According to vdW-DF2, a neutral Zn antisite on the Sn site (site 2 of 2) in monoclinic Cd3ZnSn2O8 (Pm) (periodic cell with 28 atoms) has a net spin moment of the cell of 1.999 μB and a largest spin moment on one atom of 0.247 μB. At the WC level, Ni replacing Co in rhombohedral Cr2CoGaO6 (R3) (dopant: Ni, 14.3%) shows a net spin moment of the cell of 43 μB and a largest spin moment on one atom of 2.729 μB.